First-principles data

r2SCAN ΔSCF on r2SCAN+rVV10 geometries run on pristine TiN (100) facet, surface N atom (bonded to 5 Ti, and to Mo of the adsorbate; level with the adsorbate-free surface's top heavy atom) beside intact adsorbed MoOCl4, coverage 0.86 per nm² (remark: its lab check passed, but had no case like this; partly dissociated, with a bond stretched by over 18%; may be in another magnetic state) finished: initial-state component of the N 1s binding energy shift with respect to the substrate line = 0.25 eV
r2SCAN ΔSCF on r2SCAN+rVV10 geometries run on clean Cu(111), N atom (bonded to 2 C and Si, and to Cu of the surface; one of 2 alike) of intact adsorbed SiMe(NMe2)3, coverage 1.14 per nm² (remark: not checked against measurements) finished: initial-state part of the N 1s shift (relative to N bonded to 2 C and Si in gaseous SiMe(NMe2)3, after adding the adsorbate-free surface's work function) = 2.78 eV
PBEsol ΔSCF on HSE06 geometries run on Si3N4 on polar-face GaN, N atom (bonded to 2 Si at 1.63 to 1.65 Å with an angle of 118°; 2.8 Å from the defect's centre; 3.5 Å into the amorphous Si3N4 from the interface at the Ga face (0001) of GaN) at an N vacancy (charge 0; spin moment 1 μB; 5.1 Å into the amorphous Si3N4 from the interface at the Ga face (0001) of GaN) in a stack (remark: atoms' shifts narrowly missed their lab check; one small model of the interface; includes a wider rearrangement of the stack; atoms move off their sites; a lower structure may be missing) finished: initial-state part of the defect-induced N 1s BE shift (same atom, with vs. without the defect) = -1.51 eV, final-state relaxation contribution to the N 1s BE shift vs. the same atom with no defect = -0.41 eV